First-principles data

Ca<sub>2</sub>MgIr<sub>3</sub> [P6<sub>3</sub>/mmc] / r2SCAN / Ir 5d electron count per atom (filled states): 8.4 / mean energy of the filled iridium 5d states measured from the Fermi level: -2.49 eV
KNaCoO<sub>3</sub> [C2/c] / r2SCAN+U / K 3p electron count per atom (filled states): 5.9 / DOS-weighted average of E − E<sub>VBM</sub> over occupied K 3p states: -12.17 eV / Co 3d electron count per atom (filled states): 6.8 / DOS-weighted average of E − E<sub>VBM</sub> over occupied Co 3d states: -4.13 eV / O 2p electron count per atom (filled states): 5.0 / DOS-weighted average of E − E<sub>VBM</sub> over occupied O 2p states: -2.24 eV
ScZrCSe [P-6m2] / r2SCAN / Sc 3d electron count per atom (filled states): 1.8 / mean energy of the filled scandium 3d states measured from the Fermi level: -2.76 eV / Zr 4d electron count per atom (filled states): 2.9 / C 2p electron count per atom (filled states): 3.4 / mean energy of the filled carbon 2p states measured from the Fermi level: -2.79 eV / Se 4p electron count per atom (filled states): 4.7
YZnGa<sub>2</sub>Al [I-4m2] / r2SCAN / Y 4d electron count per atom (filled states): 2.2 / mean energy of the filled yttrium 4d states measured from the Fermi level: -2.74 eV / Zn 3d electron count per atom (filled states): 9.9 / mean energy of the filled zinc 3d states measured from the Fermi level: -8.21 eV / Ga 4s electron count per atom (filled states): 1.1 / mean energy of the filled gallium 4s states measured from the Fermi level: -7.78 eV